Calculated properties

formula  space group  method  result
tetragonal As2 Ba1 Rh4  P4$_2$/mnm  r2SCAN  formation enthalpy -0.56 eV atom⁻¹
cubic O7 Sc2 V2  Fd-3m  r2SCAN+U  EFG V$_{zz}$ (Sc) -5.03 ×10²¹ V/m²; EFG asymmetry parameter η at the Sc site 0.00; Sc quadrupolar coupling constant C$_Q$ (absolute value) 26.8 MHz; highest nuclear quadrupole resonance frequency of scandium 5.73 MHz; EFG V$_{zz}$ (V) -4.63 ×10²¹ V/m²; EFG asymmetry parameter η at the V site 0.00
orthorhombic Fe1 Ti1 Zr1  Imma  r2SCAN  EFG V$_{zz}$ (Zr) 2.50 ×10²¹ V/m²; EFG asymmetry parameter η at the Zr site 0.31; Zr quadrupolar coupling constant C$_Q$ (absolute value) 10.6 MHz; highest nuclear quadrupole resonance frequency of zirconium 3.13 MHz; EFG V$_{zz}$ (Ti) -1.94 ×10²¹ V/m²; EFG asymmetry parameter η at the Ti site 0.67
orthorhombic Al1 Ni1 Zr1  Pnma  r2SCAN  position of the reflectivity dip 480 nm; R at the reflectance dip 45 %
monoclinic S6 Sc1 Tl3 Tm2  C2/m  r2SCAN  mean energy of the filled sulfur 3p states measured from the valence band edge -2.67 eV
trigonal Br6 K1 La1 Sr1  P-31c  r2SCAN+rVV10  formation energy relative to the convex hull 74 meV/atom; atomisation energy per atom 3.99 eV atom⁻¹; density ρ 3.56 g cm⁻³
cubic Fe2 N1 Ta4  Fd-3m  r2SCAN  mean Ta Bader volume 15.2 Å³; mean Fe Bader volume 13.8 Å³; mean N Bader volume 10.0 Å³
monoclinic Cr1 Mn8 Nb3  Cm  r2SCAN  ħω_p 1.82 eV; RMS Fermi velocity 1.78 ×10⁵ m/s; product of electrical resistivity ρ and carrier mean free path λ 29.0 ×10⁻¹⁶ Ω m²; lowest free-carrier plasma energy 1.48 eV; ħω_p (max) 1.97 eV; product of bulk resistivity and mean free path (ρ$_{0λ}$) along the optimal axis 25.2 ×10⁻¹⁶ Ω m²
monoclinic Ag1 Rb3 Se6 U2  C2/m  r2SCAN+rVV10  distance between the nearest uranium and selenium atoms 2.84 Å; distance between the nearest silver and selenium atoms 2.95 Å; distance between the nearest rubidium and selenium atoms 3.35 Å
monoclinic Ag1 Ba8 Pt4  Cm  r2SCAN  calculated band gap in the presence of spin-orbit coupling 0.00 eV
orthorhombic Ca2 Cu5 Pd5  Pmmm  r2SCAN  R(450 nm) 51 %; R(550 nm) 52 %; R(633 nm) 58 %; R(650 nm) 58 %
CoTh6Cl15  Im-3m  r2SCAN+rVV10  Cl 3p electron count per atom (filled states) 5.3; mean energy of the filled chlorine 3p states measured from the valence band edge -5.05 eV
CsMnI2Cl  P4/mmm  r2SCAN+U+rVV10  magnitude of m$_s$(Mn) with SOC 4.43 Bohr magnetons
monoclinic K3 La2 Sc1 Te6  C2/m  r2SCAN+rVV10  formation energy relative to the convex hull 19 meV/atom; atomisation energy per atom 4.18 eV atom⁻¹; density ρ 4.60 g cm⁻³; ΔE$_f$ with SOC -1.633 eV atom⁻¹
monoclinic Cd1 F2 O2 Pb2  C2/m  HSE06  calculated smallest direct band-gap energy E$_g$,dir 3.45 eV; calculated band gap in the presence of spin-orbit coupling 3.20 eV; calculated minimum vertical band gap in the presence of SOC 3.35 eV
Zr3NiIrPdAl3  P-6  r2SCAN  calculated energy band gap 0.00 eV
orthorhombic Au1 C1 Sc3  Imma  r2SCAN  absorptive part ε$_2$ of the interband dielectric function averaged from 800 to 2500 nm 19
tetragonal Au4 Bi1 In3 Sr2  P-4m2  HSE06  calculated band gap in the presence of spin-orbit coupling 0.00 eV
HfTiSnC  P-6m2  r2SCAN  mean Hf Bader volume 13.6 Å³; mean Ti Bader volume 10.1 Å³; mean Sn Bader volume 26.8 Å³; mean C Bader volume 14.1 Å³
monoclinic Al2 Ge1 Pd8  C2/m  r2SCAN  bare Drude plasma energy 4.69 eV; minimum unscreened plasma energy over polarizations 4.37 eV; plasmonic quality factor −ε$_1$/ε$_2$ at 633 nm 0.32; solar energy absorption of an opaque layer 37 %; fraction of daylight transmitted by a 10-nm-thick film 29 %; width of the energy range where the principal components of Re ε differ in sign 0.00 eV
tetragonal Sb1 Tm1 Zr1  I4/mmm  r2SCAN  absorptive part of the interband relative permittivity at 3 eV 12; absorptive part of the interband relative permittivity at 5 eV 10
monoclinic Dy2 Na3 Te6 Tm1  C2/m  r2SCAN+rVV10  electron effective mass for density of states calculations 1.3 m₀; 300 K effective density of conduction-band states N$_C$ 3.6e+19 per cm³; energy separation to the next conduction band 0.33 eV; hole effective mass m$_h$* 0.51 m₀; valence band DOS mass 1.0 m₀; effective density of states in the valence band at room temperature 2.7e+19 per cm³
orthorhombic Bi2 Cd1 K2 Sr1  Pmc2$_1$  HSE06  calculated smallest direct band-gap energy E$_g$,dir 0.22 eV; calculated band gap in the presence of spin-orbit coupling 0.00 eV
K2InSb  Pbcm  r2SCAN+rVV10  In 5s contribution to N(E$_F$) in states per eV per In atom 0.048; In 5p contribution to N(E$_F$) in states per eV per In atom 0.074; Sb 5s contribution to N(E$_F$) in states per eV per Sb atom 0.001; Sb 5p contribution to N(E$_F$) in states per eV per Sb atom 0.11
Y3AsTe3  P63/m  r2SCAN+rVV10  mean Y Bader volume 16.3 Å³; mean As Bader volume 35.6 Å³; mean Te Bader volume 48.3 Å³
tetragonal Au2 Ta1 V2  I4/mmm  r2SCAN  EFG V$_{zz}$ (Ta) 6.29 ×10²¹ V/m²; EFG asymmetry parameter η at the Ta site 0.06; Ta quadrupolar coupling constant C$_Q$ (absolute value) 482 MHz; highest nuclear quadrupole resonance frequency of tantalum 103 MHz; EFG V$_{zz}$ (V) 0.78 ×10²¹ V/m²; EFG asymmetry parameter η at the V site 0.16
monoclinic Cr1 Nb2 Se4  C2/m  r2SCAN  d ln M/d ln V 0.64; bulk modulus under hydrostatic loading 79.6 GPa
VO3  C2/m  r2SCAN+rVV10  V 3d electron count per atom (filled states) 2.9; mean energy of the filled vanadium 3d states measured from the valence band edge -4.93 eV; O 2p electron count per atom (filled states) 4.5; mean energy of the filled oxygen 2p states measured from the valence band edge -4.20 eV
monoclinic Co1 Rh2 Te6  C2/m  r2SCAN+rVV10  ħω_p 4.38 eV; RMS Fermi velocity 5.74 ×10⁵ m/s; product of electrical resistivity ρ and carrier mean free path λ 16.1 ×10⁻¹⁶ Ω m²; lowest free-carrier plasma energy 3.53 eV; ħω_p (max) 5.07 eV; product of bulk resistivity and mean free path (ρ$_{0λ}$) along the optimal axis 12.1 ×10⁻¹⁶ Ω m²
monoclinic Pd2 Rh2 Ti3  C2/m  r2SCAN  EFG V$_{zz}$ (Rh) -7.71 ×10²¹ V/m²; EFG asymmetry parameter η at the Rh site 0.73; EFG V$_{zz}$ (Pd) 1.77 ×10²¹ V/m²; EFG asymmetry parameter η at the Pd site 0.60; Pd quadrupolar coupling constant C$_Q$ (absolute value) 28.3 MHz; highest nuclear quadrupole resonance frequency of palladium 7.99 MHz
AcI2F  R3m  r2SCAN+rVV10  energy separation between the two highest valence bands 0.00 eV
rhombohedral ordered Cs$_{0.5}$Rb$_{0.5}$BF$_4$  R-3m  r2SCAN  mean atomic volume 16.7 Å³ per atom